Computed values

* amorphous In-Ga oxide (In:Ga = 1:2), In atom (neighbours O at 2.10, 2.11, 2.12, 2.13, 2.21 and 2.40 Å; nearest metal Ga at 3.13 Å; 4.81 Å from the defect) at an O vacancy (charge +1; the missing O was bonded to 1 In and 2 Ga; nearest metals Ga at 1.6 Å, In at 1.8 Å, Ga at 2.6 Å, Ga at 3.3 Å and In at 3.4 Å): DFT (r2SCAN) (remark: not checked against measurements; a learned potential made the glass; this method's Ga and In couplings were 30 to 70% too small in two measured radicals; the isotropic part lacks core polarization; this form is never the stable one in HSE06) isotropic ¹¹⁵In hyperfine coupling 64.9 MHz, principal ¹¹⁵In hyperfine value (smallest in size) 61.7 MHz, principal ¹¹⁵In hyperfine value (middle in size) 62.2 MHz, principal ¹¹⁵In hyperfine value (largest in size) 70.8 MHz
* amorphous indium gallium zinc oxide with an atomic ratio of In:Ga:Zn = 2:1:2, In atom (neighbours O at 2.06, 2.11, 2.19, 2.26, 2.29 and 2.49 Å; nearest metal Ga at 2.86 Å; 5.68 Å from the defect) at an O vacancy holding one H (charge 0; as H on metal; the missing O was bonded to 2 In and 1 Zn; nearest metals Zn at 1.8 Å, In at 2.2 Å, In at 2.3 Å, Zn at 2.9 Å and Ga at 3.5 Å): HSE06 on r2SCAN geometries (remark: not checked against measurements; a learned potential made the glass; it may ionize in a larger cell; this method's Ga and In couplings were 30 to 70% too small in two measured radicals; the isotropic part lacks core polarization; this form is never the stable one in HSE06) isotropic ¹¹⁵In hyperfine coupling 179 MHz, principal ¹¹⁵In hyperfine value (smallest in size) 173 MHz, principal ¹¹⁵In hyperfine value (middle in size) 173 MHz, principal ¹¹⁵In hyperfine value (largest in size) 190 MHz
* a-InGaZnO4 (low density, 5.24 g/cc), In atom (neighbours O at 2.06, 2.15 and 2.21 Å; nearest metal In at 3.29 Å; 2.86 Å from the defect) with the most spin in its sphere at an O vacancy holding one H (charge 0; as H on metal; the missing O was bonded to 2 In and 1 Ga; nearest metals Ga at 1.9 Å, In at 2.3 Å, In at 2.4 Å, In at 2.9 Å and Ga at 3.2 Å): DFT (r2SCAN) (remark: not checked against measurements; a learned potential made the glass; this method's Ga and In couplings were 30 to 70% too small in two measured radicals; the isotropic part lacks core polarization; this form is never the stable one in HSE06) isotropic ¹¹⁵In hyperfine coupling 6609 MHz, principal ¹¹⁵In hyperfine value (smallest in size) 6554 MHz, principal ¹¹⁵In hyperfine value (middle in size) 6562 MHz, principal ¹¹⁵In hyperfine value (largest in size) 6711 MHz
* amorphous In-Ga-Zn oxide (In:Ga:Zn = 4:2:3), In atom (neighbours O at 2.13, 2.17, 2.19, 2.29, 2.35 and 2.44 Å; nearest metal Zn at 3.07 Å; 3.6 Å from the defect) at an O vacancy holding one H (charge 0; as H on metal; the missing O was bonded to 1 In, 1 Ga and 2 Zn; nearest metals Zn at 1.8 Å, Ga at 1.9 Å, Zn at 2.1 Å, In at 2.6 Å and Zn at 3.3 Å): DFT (r2SCAN) (remark: not checked against measurements; a learned potential made the glass; it may ionize in a larger cell; this method's Ga and In couplings were 30 to 70% too small in two measured radicals; the isotropic part lacks core polarization; this form is never the stable one in HSE06) isotropic ¹¹⁵In hyperfine coupling 222 MHz, principal ¹¹⁵In hyperfine value (smallest in size) 220 MHz, principal ¹¹⁵In hyperfine value (middle in size) 220 MHz, principal ¹¹⁵In hyperfine value (largest in size) 227 MHz
* amorphous indium gallium zinc oxide with an atomic ratio of In:Ga:Zn = 2:1:1, In atom (neighbours O at 2.13, 2.13, 2.21, 2.22, 2.28 and 2.30 Å; nearest metal Zn at 2.87 Å; 4.97 Å from the defect) at an O vacancy with one H 2.0 Å away (charge 0; as H on metal; the missing O was bonded to 1 In, 1 Ga and 1 Zn; the metals nearest to the vacant site are Ga at 1.7 Å, In at 2.3 Å, Zn at 2.6 Å, Zn at 2.9 Å and Ga at 3.4 Å): LAK on r2SCAN geometries (remark: not checked against measurements; a learned potential made the glass; the isotropic part lacks core polarization; this form is never the stable one in HSE06) isotropic ¹¹⁵In hyperfine coupling 72.2 MHz, principal ¹¹⁵In hyperfine value (smallest in size) 69.2 MHz, principal ¹¹⁵In hyperfine value (middle in size) 69.6 MHz, principal ¹¹⁵In hyperfine value (largest in size) 77.8 MHz
* amorphous In-Ga-Zn oxide (In:Ga:Zn = 1:3:2), In atom (neighbours O at 2.04, 2.15, 2.18, 2.20, 2.24 and 2.36 Å; nearest metal Ga at 2.92 Å; 3.67 Å from the defect) at an O vacancy (charge +1; the missing O was bonded to 3 Ga; nearest metals Ga at 2.1 Å, Ga at 2.5 Å, Ga at 2.6 Å, Zn at 2.7 Å and Ga at 3.5 Å): LAK on r2SCAN geometries (remark: not checked against measurements; a learned potential made the glass; the isotropic part lacks core polarization; this form is never the stable one in HSE06) isotropic ¹¹⁵In hyperfine coupling 52.6 MHz, principal ¹¹⁵In hyperfine value (smallest in size) 50.1 MHz, principal ¹¹⁵In hyperfine value (middle in size) 50.5 MHz, principal ¹¹⁵In hyperfine value (largest in size) 57.2 MHz
* amorphous In-Ga-O with In:Ga = 1:5, In atom (neighbours O at 2.16, 2.17, 2.22 and 2.23 Å; nearest metal Ga at 3.14 Å; 4.79 Å from the defect) with the most spin in its sphere at an O vacancy holding one H (charge 0; as H on metal; the missing O was bonded to 1 In and 2 Ga; nearest metals Ga at 1.9 Å, In at 2.2 Å, Ga at 2.3 Å, Ga at 3.1 Å and Ga at 3.5 Å): DFT (r2SCAN) (remark: not checked against measurements; a learned potential made the glass; this method's Ga and In couplings were 30 to 70% too small in two measured radicals; the isotropic part lacks core polarization; this form is never the stable one in HSE06) isotropic ¹¹⁵In hyperfine coupling 3716 MHz, principal ¹¹⁵In hyperfine value (smallest in size) 3640 MHz, principal ¹¹⁵In hyperfine value (middle in size) 3641 MHz, principal ¹¹⁵In hyperfine value (largest in size) 3868 MHz
* amorphous In-Ga-Zn oxide (In:Ga:Zn = 4:1:1), In atom (neighbours O at 2.03, 2.08, 2.08 and 2.08 Å; nearest metal Zn at 3.02 Å; 2.51 Å from the defect) at an O vacancy with one H 4.0 Å away (charge 0; as H on metal; the missing O was bonded to 3 In and 1 Ga; the metals nearest to the vacant site are In at 1.8 Å, In at 1.9 Å, In at 2.5 Å, In at 3.3 Å and In at 3.4 Å): HSE06 on r2SCAN geometries (remark: not checked against measurements; a learned potential made the glass; it may ionize in a larger cell; this method's Ga and In couplings were 30 to 70% too small in two measured radicals; the isotropic part lacks core polarization; this form is never the stable one in HSE06) isotropic ¹¹⁵In hyperfine coupling 47.1 MHz, principal ¹¹⁵In hyperfine value (smallest in size) 45.0 MHz, principal ¹¹⁵In hyperfine value (middle in size) 46.3 MHz, principal ¹¹⁵In hyperfine value (largest in size) 50.1 MHz
* amorphous In-Zn-O with In:Zn = 5:1, In atom (neighbours O at 2.03, 2.08, 2.10, 2.13 and 2.23 Å; nearest metal In at 3.26 Å; 2.76 Å from the defect) at interstitial H (charge 0; as H on metal; nearest metals Zn at 1.8 Å, In at 2.2 Å, In at 2.8 Å, In at 3.0 Å and Zn at 3.1 Å): LAK on r2SCAN geometries (remark: a learned potential made the glass; the structure isn't a minimum in HSE06; the isotropic part lacks core polarization; this form is never the stable one in HSE06) isotropic ¹¹⁵In hyperfine coupling -42.0 MHz, principal ¹¹⁵In hyperfine value (smallest in size) -41.3 MHz, principal ¹¹⁵In hyperfine value (middle in size) -42.2 MHz, principal ¹¹⁵In hyperfine value (largest in size) -42.6 MHz
* amorphous indium gallium zinc oxide with an atomic ratio of In:Ga:Zn = 5:1:6, In atom (neighbours O at 2.13, 2.14, 2.16, 2.19, 2.31 and 2.35 Å; nearest metal Zn at 3.00 Å; 5.01 Å from the defect) at an O vacancy holding one H (charge 0; as H on metal; the missing O was bonded to 2 In and 2 Zn; nearest metals In at 1.7 Å, In at 2.1 Å, Zn at 2.5 Å, Zn at 2.7 Å and Zn at 2.9 Å): LAK on r2SCAN geometries (remark: not checked against measurements; a learned potential made the glass; it may ionize in a larger cell; the isotropic part lacks core polarization; this form is never the stable one in HSE06) isotropic ¹¹⁵In hyperfine coupling 34.7 MHz, principal ¹¹⁵In hyperfine value (smallest in size) 33.1 MHz, principal ¹¹⁵In hyperfine value (middle in size) 33.2 MHz, principal ¹¹⁵In hyperfine value (largest in size) 37.7 MHz
* amorphous indium gallium zinc oxide with an atomic ratio of In:Ga:Zn = 1:4:1, In atom (neighbours O at 2.10, 2.10, 2.12, 2.12 and 2.13 Å; nearest metal Ga at 3.23 Å; 4.43 Å from the defect) at an O vacancy holding one H (charge 0; as H on metal; the missing O was bonded to 3 Ga and 1 Zn; nearest metals Ga at 1.7 Å, Ga at 1.9 Å, Ga at 2.5 Å, Zn at 2.7 Å and Ga at 3.6 Å): LAK on r2SCAN geometries (remark: not checked against measurements; a learned potential made the glass; it may ionize in a larger cell; the isotropic part lacks core polarization; this form is never the stable one in HSE06) isotropic ¹¹⁵In hyperfine coupling 58.4 MHz, principal ¹¹⁵In hyperfine value (smallest in size) 57.8 MHz, principal ¹¹⁵In hyperfine value (middle in size) 57.9 MHz, principal ¹¹⁵In hyperfine value (largest in size) 59.6 MHz
* amorphous In-Zn-O with In:Zn = 1:2, In atom (neighbours O at 2.16, 2.18, 2.26, 2.29 and 2.59 Å; nearest metal Zn at 2.86 Å; 1.78 Å from the defect) with the most spin in its sphere at an O vacancy with one H 2.4 Å away (charge 0; as H on metal; the missing O was bonded to 2 In and 1 Zn; the metals nearest to the vacant site are In at 1.8 Å, Zn at 1.8 Å, In at 2.4 Å, In at 3.1 Å and Zn at 3.7 Å): LAK on r2SCAN geometries (remark: not checked against measurements; a learned potential made the glass; the isotropic part lacks core polarization; this form is never the stable one in HSE06) isotropic ¹¹⁵In hyperfine coupling 2717 MHz, principal ¹¹⁵In hyperfine value (smallest in size) 2632 MHz, principal ¹¹⁵In hyperfine value (middle in size) 2638 MHz, principal ¹¹⁵In hyperfine value (largest in size) 2881 MHz